DFT results

[rev-vdW-DF2] hydroxyl-covered (0001) face of alpha-Al2O3 with 15.3 bridged OH groups/nm², band of the O-H stretch of hydrogen-bonded OH bonded to two Al (one mode per cell) at the reacting site after the step O-H* + O-HfCl3* → (O)2HfCl2* + HCl (earlier: HfCl4 binds at O-H and loses Cl as HCl), A_cell = 1.4 nm² (remark: such values missed their lab check in r2SCAN+rVV10; the product may have lower forms): vibrational frequency in the harmonic approximation = 3509 1/cm
[r2SCAN] iridium oxide IrO2 (P42/mnm), rutile-type structure, in tension along [100], other stresses relaxed (remark: run without spin, though a magnetic state lies lower at the highest stress): separation of the iridium–oxygen neighbours most extended by the load at 0% applied tensile strain = 1.958 angstrom, separation of the iridium–oxygen neighbours most extended by the load at 1% applied tensile strain = 1.960 angstrom, separation of the iridium–oxygen neighbours most extended by the load at 2.5% applied tensile strain = 1.962 angstrom, separation of the iridium–oxygen neighbours most extended by the load at 5% applied tensile strain = 1.968 angstrom, separation of the iridium–oxygen neighbours most extended by the load at 7.5% applied tensile strain = 1.975 angstrom, separation of the iridium–oxygen neighbours most extended by the load at 10% applied tensile strain = 1.983 angstrom
[r2SCAN+rVV10] ScF3(100) at its fivefold site, reaction ScCl* + F* + HCl(g) → ScCl2* + HF(g) at a top Sc atom (originally bonded to 5 F), 1.62 nm² cell (remark: not checked against measurements; a state may be metastable): energy of reaction for ligand uptake = 0.31 eV
[LDA] perovskite SrTiO3 with 2 Sr replaced by Ba in a supercell of 8 formula units, monoclinic Cm, one special quasirandom structure, stress-free, pseudocubic axes a ≤ b ≤ c (remark: not checked against measurements; its symmetry isn't settled): lattice constant a = 3.876 angstrom, unit cell parameter b = 3.880 angstrom, cell length c = 3.880 angstrom, formula unit volume Vfu = 58.36 Å3, average cation–anion–cation bond angle between linked octahedra = 176.9 °
[rev-vdW-DF2] an adlayer of PF3 on Si-terminated IrSi(011) (axes b < a < c), 1.57 nm² cell: work function at an adsorbate density of 4.4 nm⁻² = 5.32 eV, Bader net charge per adsorbed species (mean) at 4.4/nm² = 0.05 e, work function at an adsorbate density of 5.1 nm⁻² = 5.34 eV, Bader net charge per adsorbed species (mean) at 5.1/nm² = 0.06 e
[B2GP-PLYP-D3(BJ)//ωB97X-D3(BJ)] gas-phase dissociative electron attachment e⁻ + Ga(NMe2) → Ga⁻ + NMe2 (remark: not checked against measurements; an atom's spin-orbit lowering may be too small): thermodynamic threshold (T = 0 K) = 3.03 eV
[LAK on r2SCAN geometries] Ga2O3 (amorphous), O atom (bonded to 4 Ga; 3.19 Å from the defect) at interstitial H (charge +1; as a hydroxyl; nearest metals Ga at 2.2 Å, Ga at 2.3 Å, Ga at 2.6 Å, Ga at 2.9 Å and Ga at 2.9 Å) (remark: such values missed their lab check; a learned potential made the glass; includes a lasting rearrangement of the glass): NQCC C_Q for ¹⁷O = 2.65 MHz
[HISS] near-interfacial V_O in an amorphous Al2O3/InGaZn4O7 bilayer, both layers amorphous, d = 3.8 Å from interface 2 into a-InGaZn4O7, first shell 1 Ga / 1 In / 1 Zn (remark: one site in one model; shallow levels aren't counted; the defect moves or rebonds away from this site; a nearby site is lower; a lower state of another sort isn't counted; a lower structure may be missing): energetically favored charge state with the Fermi level at the top of the valence band of amorphous InGaZn4O7 = 2 e, thermodynamically stable charge state for EF at the a-InGaZn4O7 CBM = 0.00 e
[ωB97M-V//r2SCAN+rVV10] CF2 on clean Ge(100)-p(2×2) with buckled dimers, intact molecule, surface coverage 0.78 nm^-2 (remark: the same calculation in r2SCAN+rVV10 missed its lab check): adsorption energy (negative if bound) = -1.52 eV
[LAK on r2SCAN geometries] amorphous gallium zinc oxide with an atomic Ga:Zn ratio of 2:1, O atom (neighbours Ga at 1.86 Å (which has 4 O), Ga at 1.89 Å (3 O), Ga at 1.97 Å (4 O); 2.46 Å from the defect) at an O vacancy (charge +1; the missing O was bonded to 2 Ga and 2 Zn; nearest metals Ga at 1.8 Å, Ga at 2.0 Å, Zn at 2.5 Å, Zn at 2.5 Å and Zn at 2.8 Å) (remark: a learned potential made the glass; this form is never the stable one in HSE06): s-orbital spin population in the atom's PAW sphere = 0.018 electrons, p-orbital spin population in the atom's PAW sphere = 0.056 electrons
[r2SCAN on r2SCAN+rVV10 geometries] adsorbate-free Ru (0001) facet, C atom (bonded to 2 H, N and C; one of 2 alike) of intact adsorbed SiMe3(NEt2), at a coverage of 0.99/nm²: Bader charge on C in the ground state = 0.35 e, Bader charge of C with the core hole (hole charge included) = -0.77 e, Bader electron gain ΔN of the adsorbate in response to core ionization (overestimates the transferred charge) = 0.47, initial-state ΔBE(C 1s) range across like atoms (max − min) = 0.20 eV
[LAK on r2SCAN geometries] amorphous phase of InGaZnO4 (270 K/ps quench), Ga atom (neighbours O at 1.84, 1.90 and 1.92 Å; H at 1.61 Å; nearest metal Zn at 3.08 Å; 1.62 Å from the defect) at an O vacancy holding two H (charge 0; as two H on metals; the missing O was bonded to 2 Ga and 1 Zn; nearest metals Zn at 1.8 Å, Ga at 2.0 Å, Ga at 2.2 Å, In at 3.6 Å and Zn at 3.7 Å) (remark: such values missed their lab check; a learned potential made the glass; includes a lasting rearrangement of the glass): NQCC C_Q for Ga-71 = 34.3 MHz, EFG tensor asymmetry = 0.11
[B3LYP-D4/C-PCM] INT2 on the aqueous-phase pathway for Si–N bond breaking by HF in the Si(NHSiH3)2(OH)-NHSiH3 cluster model of silicon nitride, 3 further explicit waters, etchant at 1 mol/L, associative path; at this point: adduct: distance between the central Si and the leaving N = 1.998 angstrom, new-bond length d(Si–F) = 1.728 angstrom, angle between the newly formed bond and the leaving-group bond = 177 °
[PBE0-D3(BJ)//ωB97X-D3(BJ)] dissociative ionization of gaseous C2H5Br by electron impact to give CH2Br + CH3⁺ + 2 e⁻, parent molecule: bromoethane: thermodynamic threshold (T = 0 K) = 13.72 eV
[LAK on r2SCAN geometries] amorphous 2:1:1 indium-gallium-zinc oxide, O atom (bonded to 2 In and 2 Zn; 3.90 Å from the defect) at an O vacancy holding two H (charge 0; as two H on metals; the missing O was bonded to 1 In, 1 Ga and 1 Zn; nearest metals Zn at 1.5 Å, Ga at 2.0 Å, In at 2.2 Å, Ga at 2.8 Å and Zn at 3.7 Å) (remark: such values missed their lab check; a learned potential made the glass; the sign means little, as η is near 1): NQCC C_Q for ¹⁷O = -1.81 MHz
[CCSD(T)//ωB97X-D3(BJ)] gas-phase dissociative electron attachment e⁻ + VMe3 → VMe2⁻ + CH3 (remark: not checked against measurements): thermodynamic threshold (T = 0 K) = 1.71 eV
[r2SCAN] Ru substituting for Ti at the (131) twin boundary in C54 TiSi2, substituting for Ti 1.0 Å from the boundary plane, one solute atom per 0.73 nm², with a the shortest axis and c the longest (remark: not checked against measurements): ΔE_seg from a substitutional site in bulk TiSi2 (negative = attractive) = -0.26 eV
[LC-ωPBE-D3(BJ)/SMD//B3LYP-D4] HF-assisted hydrolysis of the Ge–Ge bond in the germanium cluster model GeH2(GeH3)-GeH3 in aqueous solution, extra explicit waters: 3, etchant: 1 M, mechanism: direct (no adduct), path: alternative to the lowest found (remark: this method missed its lab check; rough, as a constrained structure stands in for a saddle; ωB97M-V's barriers for Ge and SiGe are far above those from measured etch rates): Δ‡G at 25 °C (greatest increase from the reactants or any preceding local minimum) = 186.4 kJ mol⁻¹
[PBEsol] Al at the Ir(111)‖3C-SiC(111) coincidence interface, SiC being Si-terminated, Γ = 1/0.77 atoms/nm², 4:3 interface supercell, twisted by 30°, SiC lattice strained 1.9% and 1.9% (remark: not checked against measurements; an idealized interface, with no sites tried inside the SiC): minimum segregation energy over all sites, relative to a substitutional site in bulk Ir (negative if bound) = -0.29 eV
[rev-vdW-DF2] NH2* on Ni/Si-terminated NiSi(111), lateral cell area: 1.16 nm²: work function at an adsorbate density of 6.9 nm⁻² = 2.81 eV, Bader net charge per adsorbed species (mean) at 6.9/nm² = -0.76 e, work function at an adsorbate density of 8.6 nm⁻² = 3.08 eV, Bader net charge per adsorbed species (mean) at 8.6/nm² = -0.73 e, work function at an adsorbate density of 10.4 nm⁻² = 3.23 eV, Bader net charge per adsorbed species (mean) at 10.4/nm² = -0.73 e
[transition-state theory on HSE06-D3(BJ)//r2SCAN+rVV10] β-Si3N4(0001) with 6.0 OH and 6.0 NH per nm², reaction N-H* + Hf(NMe2)4 → N-Hf(NMe2)3* + HNMe2 (Hf(NMe2)4 = tetrakis(dimethylamido)hafnium), 1.50 nm² cell, gas at 10 Pa (remark: r2SCAN+rVV10 missed its lab check on sticking probabilities; an upper limit; from a constrained structure, not a true saddle; other bonds change too; the final products' energy is unknown; the product isn't quite the equation's; the slab has a lower form; with estimated vibrations): log10 of the net rate per site in s⁻¹ at 150 °C, for this reaction in the absence of competing ones = 0.2, log10 of the net rate per site in s⁻¹ at 250 °C, for this reaction in the absence of competing ones = -0.4, log10 of the net rate per site in s⁻¹ at 350 °C, for this reaction in the absence of competing ones = -0.8, log10 of the net rate per site in s⁻¹ at 450 °C, for this reaction in the absence of competing ones = -1.0
[r2SCAN+rVV10] MeOH adsorbed on bare GaAs(110), coverage 0.74 per nm², intact (remark: this method missed its lab check): adsorption energy (negative if bound) = -1.04 eV
[rev-vdW-DF2//PBE0-D3(BJ)] gas-phase reaction Al(CH3CH(CH2)CH3)2Cp → AlCp + CH3CH(CH3)CH2CH2CH(CH3)CH3 (remark: not checked against measurements): heat of reaction, ΔH, at 298 K = 18.0 kJ mol⁻¹
[r2SCAN+rVV10] W(110) under 1.5% of biaxial compression: εd (surface-layer W, EF = 0) = -0.02 eV